Calculated properties

Formula  Space group  Case  Functional  Remark  Result
hafnium zirconate (HfZrO4)  Pc, No. 7  Al–F defect pair (Al_Zr–F_O), polar orthorhombic phase, Hf and Zr in alternate (001) planes, charge +1, spin 1/2, on the O site with 2 Hf and 1 Zr at a mean 2.11 Å, about C1 symmetry, nucleus: Hf with 7 O at 2.02 to 2.30 Å, 2.3 Å from the atom with the most spin  r2SCAN on HSE06 geometries  a lower, rearranged state exists; the isotropic part lacks core polarization  isotropic hyperfine coupling constant of ¹⁷⁷Hf -9.05 MHz; ¹⁷⁷Hf anisotropic hyperfine parameter b (A∥ = a + 2b) -0.22 MHz
m-hafnium dioxide  -  Ca dopant on a Hf site, charge -1, spin 1/2, about C1 symmetry, nucleus: O with 3 Hf at 2.04 to 2.16 Å, 2.65 Å from the atom with the most spin  PBEsol on HSE06 geometries  this charge is never the stable one  ¹⁷O hyperfine coupling (Axx + Ayy + Azz)/3 -8.02 MHz; anisotropic ¹⁷O hyperfine coupling constant b (A∥ = a + 2b) -17.1 MHz; electric quadrupole interaction constant eQV_zz/h of O-17 -1.65 MHz; ∫(ρ↑ − ρ↓) dV over the atom's Voronoi cell 0.109 electrons
the reaction cyclo[C(CH3)CH2CH2CHCH]* → MeCpH* + H* on Ir(100)  -  MeCpH: 1-methylcyclopentadiene  rev-vdW-DF2  this method missed its lab check  Ea from the adsorbed reactant 0.09 eV
aluminium nitride (AlN)  -  B–Si defect pair (B_Al–Si_Al), charge +1, C1 symmetry, atom: the defect's B, with 3 N as neighbours  DFT-r2SCAN  -  largest wavenumber from the one-atom partial Hessian (rest of the lattice frozen) 780 cm⁻¹; single-atom vibrational frequency along the axis of intermediate stiffness with all other atoms frozen 776 cm⁻¹; Einstein-oscillator wavenumber ν̃_E for one atom vibrating along its axis of smallest force constant in an otherwise rigid lattice 534 cm⁻¹
sapphire (aluminium oxide)  -  Hf–vacancy defect pair (Hf_Al–V_Al), charge +2, spin 2, about C1 symmetry, nucleus: O with 4 Al at 1.89 to 2.04 Å, 5.11 Å from the atom with the most spin  PBEsol on HSE06 geometries  the ground state is unsure  ¹⁷O hyperfine coupling (Axx + Ayy + Azz)/3 -6.04 MHz; anisotropic ¹⁷O hyperfine coupling constant b (A∥ = a + 2b) -9.65 MHz; electric quadrupole interaction constant eQV_zz/h of O-17 -2.06 MHz; ∫(ρ↑ − ρ↓) dV over the atom's Voronoi cell 0.238 electrons
orthorhombic titanium disilicide (TiSi2)  Cmcm, No. 63  Rh diffusing by the vacancy mechanism, Ti-site substitution plus Ti vacancy, a < c < b cell convention, element-rich limits at the elemental phases or spontaneous vacancy onset, ignoring other compounds  DFT-r2SCAN  this method missed its lab check; diffusion in real samples may be far faster  diffusion activation energy at the equilibrium vacancy concentration under Ti-rich conditions 6.76 eV; diffusion activation energy at the equilibrium vacancy concentration under Si-rich conditions 5.35 eV
monoclinic zirconium oxide  -  interstitial O, net magnetization 0 μB (q = +2), 1 μB (q = +1)  DD-r2SCAN  a lower electronic state was found; one charge is never the lowest (negative U); the host also self-traps holes; such values missed their lab check  Franck-Condon photoionization energy for hole release from charge +2 5.24 eV
hexagonal zirconium boride (ZrB2)  P6/mmm, No. 191  Ir dopant on a B site, element-rich limits at μi = μi(pure element) or where a vacancy formation energy reaches zero, other compounds neglected  DFT-r2SCAN  not checked against measurements; may not be converged with the cell's size  solution energy of Ir under Zr-rich conditions, relative to bulk Ir 2.76 eV; solution energy of Ir under B-rich conditions, relative to bulk Ir 4.36 eV
Si-Si scission by F⁻(aq) (Si model cluster: SiH(SiH3)2-SiH3)  -  associative path, 1 extra explicit water, 1 M etchant  B3LYP-D4/C-PCM  this method missed its lab check; with so few waters the barrier may be far off  free energy rise between the two structures that determine the ωB97M-V barrier (25 °C) 99.4 kJ/mol
amorphous Ga2O3  -  O atom (of a hydroxyl; neighbours Ga at 2.05 Å (which has 6 O), Ga at 2.12 Å (5 O), Ga at 2.19 Å (5 O); H at 0.979 Å; 0.98 Å from the defect) at interstitial H (charge +1; as a hydroxyl; nearest metals Ga at 2.5 Å, Ga at 2.5 Å, Ga at 2.6 Å, Ga at 2.8 Å and Ga at 2.8 Å), smeared by 1 eV, energy axis anchored to the peak position measured for ZnO  r2SCAN with half a core hole  such values missed their lab check; a learned potential made the glass  X-ray absorption onset E_onset at the O K edge (0.25 Mb criterion) 534.47 eV; O K-edge XAS centroid (528–548 eV) 540.22 eV; energy position of peak 1 of 2 in the O K-edge X-ray absorption near-edge structure 537.1 eV; photon energy of O K-edge absorption peak 2 of 2 539.5 eV
gaseous TiCl3(dmp)  -  name: trichloro(3-dimethylaminopropyl)titanium  r2SCAN-D4//ωB97X-D3(BJ)  not checked against measurements; the ion is at best metastable  adiabatic ionization energy (AIE) 7.78 eV
gas-phase formation of Pt(SiH3)(CH3)(CO)2 and SiH3CH3 from Pt(CH3)2(CO)2 and Si2H6 by silylation  -  -  transition-state theory with Eckart tunneling on PBE0-D3(BJ)//ωB97X-D3(BJ)  not checked against measurements; a far lower saddle may exist  log₁₀ of the second-order rate constant (cm³ molecule⁻¹ s⁻¹) in the infinite-pressure limit at 100 °C -28.3; log₁₀ of the second-order rate constant (cm³ molecule⁻¹ s⁻¹) in the infinite-pressure limit at 200 °C -25.5; log₁₀ of the second-order rate constant (cm³ molecule⁻¹ s⁻¹) in the infinite-pressure limit at 300 °C -23.7; log₁₀ of the second-order rate constant (cm³ molecule⁻¹ s⁻¹) in the infinite-pressure limit at 400 °C -22.4
4H-carborundum  -  Si–O defect pair (Si_C–O_i), 4H polytype, charge -2, on the C site with 4 Si at 1.88 to 1.90 Å, atom: O with 4 Si at 1.74 to 2.21 Å, part of the defect  r2SCAN ΔSCF  such values missed their lab check  O 1s core-level shift with respect to O_C in the +2 charge state -5.50 eV; initial-state term of ΔEB(O 1s) (reference: O on the C site, defect charge +2) -6.02 eV; O 1s XPS shift due to final-state effects (referenced to oxygen substituting for carbon in the +2 charge state) 0.52 eV
parallel bilayer of H-WTe2 on PtS2 in AbC CaC stacking  -  stacking written from the bottom layer up, anion sites capitalized, lattice mismatch fully accommodated by strain  HSE06-D3(BJ) on r2SCAN+rVV10 geometries  not checked against measurements  change in electrostatic potential from the bottom vacuum to the top vacuum 65.3 mV
amorphous InGaZnO4 with a low mass density of 4.75 g cm⁻³  -  Ga atom (neighbours O at 1.85, 1.88, 1.90 and 1.92 Å; H at 1.91 Å; nearest metal Ga at 3.02 Å; 1.91 Å from the defect) at an O vacancy with one H 4.1 Å away (charge 0; as H on metal; the missing O was bonded to 1 In and 2 Ga; the metals nearest to the vacant site are In at 1.7 Å, Ga at 2.3 Å, Zn at 2.3 Å, Zn at 3.8 Å and Ga at 3.8 Å)  LAK on r2SCAN geometries  a learned potential made the glass; this form is never the stable one in HSE06  s-orbital spin population in the atom's PAW sphere 0.003 electrons; p spin population ρp inside the atom's PAW sphere 0.004 electrons; d spin density integrated over the atom's PAW sphere 0.002 electrons
gaseous Ta(O)Me  -  name: methyloxotantalum  binary-encounter-Bethe (BEB) theory on G0W0 levels//ωB97X-D3(BJ)  not checked against measurements; spin-contaminated  total electron ionization (EI) cross-section maximum 10.7 Å²; electron energy at which the ionization cross section peaks 68 eV